According to r²SCAN, Rb2IrTe3O12 (C2/m, #12) has a volume of 14.4 Å³/atom.